Crystal & Symmetry & Case & Functional & Result \\
\hline
ErMnO3 & Pnma & - & r2SCAN+U & ΔH$_f$ -3.1 eV/atom \\
Ta$_4$Al$_5$ & I4/mmm & - & DFT (r2SCAN) & density 9.71 g/cm^3; formation energy ΔE$_{cp}$ relative to the most competing phases 56 meV per atom; cohesive energy (E$_{coh}$) 5.81 eV/atom; electronic density of states at the Fermi level N(E$_F$) 0.34 per eV per atom \\
BiNiO$_3$ & P2$_1$/c & - & Meep, on r2SCAN & wire-grid polarizer extinction ratio at 365 nm 7.5 dB; transmittance of the wire-grid polariser at a wavelength of 365 nm 79 % \\
ilmenite NaSbO$_3$ & R$\bar{3}$ & - & Meep, on r2SCAN with the gap of HSE06 & efficiency η of a metalens zone (λ = 365 nm) 36.4 % \\
Heusler Co$_2$MnGa & - & (100) face & DFT (r2SCAN) & E$_{surf}$ 2.0 J/m^2 \\
RbMoSbO$_6$ & Imma & - & a fit to the RPA's screening (on r2SCAN's bands) & screening parameter μ 1.29 Å⁻¹ \\
ZrSnO$_4$ & P2/c & (110) face & r2SCAN+rVV10 & E$_{surf}$ 1.6 J/m^2 \\
Cr5Se6S2 & C2/m & (20-1) surface & DFT (r2SCAN) & work function φ 5.1 eV \\
Rb$_2$SiAs$_2$ & Ibam & - & hybrid DFT (HSE06) & computed direct band gap 2.18 eV \\
Ca$_2$PdCu & P2$_1$/m & - & DFT (r2SCAN) & electrical resistivity at 300 K 9 μΩ·cm \\
MgCdZn$_2$S$_4$ & I$\bar{4}$2m & - & DFT (r2SCAN) & compression modulus 68 GPa \\
Ag$_2$CdGeS$_4$ & Pmn2$_1$ & temperature: 300 & DFT (r2SCAN) & maximum directional lattice thermal conductivity at 300 K from the Boltzmann transport equation with r2SCAN 0.89 W m⁻¹ K⁻¹; average lattice thermal conductivity κ$_L$ at 300 K without isotope scattering (Boltzmann transport equation, r2SCAN) 0.77 W m⁻¹ K⁻¹; relative weight of four-phonon processes in the scattering of heat-conducting phonons at 300 K (r2SCAN Boltzmann transport) 27.2 %; r2SCAN BTE mean free path Λ$_{50}$ at 50% thermal conductivity accumulation at 300 K 28.6 nm; lattice thermal conductivity κ$_a$ at 300 K from r2SCAN BTE calculations 0.89 W m⁻¹ K⁻¹; phonon thermal conductivity along b at 300 K from r²SCAN Boltzmann transport calculations 0.62 W m⁻¹ K⁻¹ \\
KCdZn2(BO3)2F & P-31c & - & r2SCAN+rVV10 & density 4.27 g/cm^3; formation energy ΔE$_{cp}$ relative to the most competing phases -11 meV per atom; cohesive energy (E$_{coh}$) 4.98 eV/atom \\
Rh$_4$GeAs$_3$ & Pm & - & DFT (r2SCAN) & net magnetization 0.0 Bohr magnetons per atom \\
FeAl$_2$S$_4$ & P$\bar{3}$m1 & (0001) face & r2SCAN+rVV10 & E$_{vac}$ − E$_{VBM}$ 4.2 eV \\
arsenopyrite-type FeSbS & - & - & AMSET without the carriers' screening of phonons (r2SCAN's bands fitted to HSE06's, with spin-orbit coupling) & AMSET electron drift mobility at T = 600 K 7 cm² V⁻¹ s⁻¹; peak n-type thermoelectric power factor S²σ at 600 K from AMSET 51.0 μW/(cm K²); AMSET-predicted Seebeck coefficient α at 600 K for 10¹⁹ cm⁻³ electron doping -628 uV/K; peak n-type ZT at 600 K with an assumed lattice thermal conductivity 1.65; electron mobility μ$_e$ at 600 K along the second-highest-mobility axis (AMSET) 8 cm² V⁻¹ s⁻¹; intrinsic electron–polar-phonon scattering rate at 600 K 73.2 per ps \\
MgGa$_2$SnN$_4$ & Pc & temperature: 300, grain: 20 & hybrid DFT (HSE06) & lattice contribution to the thermal conductivity at 300 K, maximum over all directions (Boltzmann transport, HSE06) 65.35 W m⁻¹ K⁻¹; orientation-averaged phonon thermal conductivity at 300 K excluding phonon-isotope scattering (BTE with the HSE06 hybrid functional) 68.13 W m⁻¹ K⁻¹; four-phonon scattering rate normalized to the total rate for heat-carrying phonons at 300 K (BTE at the HSE06 level) 2.4 %; HSE06 BTE mean free path Λ$_{50}$ at 50% thermal conductivity accumulation at 300 K 457.8 nm; phonon thermal conductivity along a at 300 K from the BTE with HSE06 force constants 64.25 W m⁻¹ K⁻¹; HSE06-BTE κ$_l$ ∥ b at 300 K 58.29 W m⁻¹ K⁻¹ \\
HfTiCN & R3m & - & the bands' velocities (r2SCAN, with PBEsol's spin-orbit correction) & ħω_p (r2SCAN, incl. any SOC correction) 6.16 eV \\
CuMg$_2$InSe$_4$ & Cm & - & Boltzmann equation in r2SCAN+rVV10 & wave-like tunneling fraction of the lattice thermal conductivity at 300 K from the Boltzmann transport equation with r2SCAN 2.35 %; κ$_{ph}$ anisotropy ratio (max/min, 300 K, r2SCAN-BTE) 1.31; r2SCAN BTE phonon thermal conductivity κ$_{ph}$ in the direction of poorest heat conduction at 300 K 3.51 W m⁻¹ K⁻¹; average frequency-normalised phonon linewidth at 300 K (Boltzmann transport, r2SCAN) 2.31 %; average lattice thermal conductivity at 300 K (r2SCAN+rVV10) 4.06 W m⁻¹ K⁻¹ \\
MnIn$_2$F$_6$ & Imma & - & r2SCAN+U & volume 19 Å³/atom \\
ZrSi2O6 & C2/c & temperature: 300 & hybrid DFT (HSE06) & lattice contribution to the thermal conductivity at 300 K, maximum over all directions (Boltzmann transport, HSE06) 4.19 W m⁻¹ K⁻¹; orientation-averaged phonon thermal conductivity at 300 K excluding phonon-isotope scattering (BTE with the HSE06 hybrid functional) 3.32 W m⁻¹ K⁻¹; four-phonon scattering rate normalized to the total rate for heat-carrying phonons at 300 K (BTE at the HSE06 level) 22.8 %; HSE06 BTE mean free path Λ$_{50}$ at 50% thermal conductivity accumulation at 300 K 35.9 nm; phonon thermal conductivity along a at 300 K from the BTE with HSE06 force constants 2.54 W m⁻¹ K⁻¹; HSE06-BTE κ$_l$ ∥ b at 300 K 4.19 W m⁻¹ K⁻¹ \\
TaVB3 & Cmcm & (151) surface & DFT (r2SCAN) & E$_{surf}$ 2.8 J/m^2 \\
In$_5$Bi$_3$ & I4/mcm & (211) face & r2SCAN+rVV10 & work function φ 4.2 eV \\
KNa$_2$GaO$_3$ & Pnma & - & r2SCANh, of the electrons alone, at long wavelengths & Δn 0.018; n 1.645 \\
Nb$_6$Si$_5$ & Ibam & - & DFT (r2SCAN) & energy width of the hyperbolic regime 0.00 eV; chroma 1; L* value 76; colour coordinate a* -1; b* -1; minimum plasma frequency over polarization directions 2.00 eV \\
CsAu$_4$Bi$_4$ & P4$_2$/nmc & gap: HSE06 & r2SCAN, with independent particles & layer thickness d (OD = 3, λ = 193 nm) 66 nm; n$_{film}$(193 nm) 1.03; k$_{film}$(193 nm) 1.72 \\
SrSn$_3$Te$_4$ & Pm & - & r2SCAN+rVV10 & computed E$_g$ 0.5 eV \\
Ti$_4$WC$_5$ & R$\bar{3}$m & - & DFT (r2SCAN) & ΔH$_f$ -0.8 eV/atom \\
YPd$_2$In & P6$_3$/mmc & (10$\bar{1}$1) face & DFT (r2SCAN) & E$_{surf}$ 1.3 J/m^2 \\
Cd$_2$Zn & Fm$\bar{3}$m & (210) face & DFT (r2SCAN) & E$_{surf}$ 0.7 J/m^2 \\
Li2PdAl & F-43m & wavelength: 633, thickness: 10 & r2SCAN, from the optical spectrum & plasma frequency of the conduction electrons 7.63 eV \\
MnInAlS4 & I-4 & - & hybrid DFT (HSE06) & computed E$_g$ 3.3 eV \\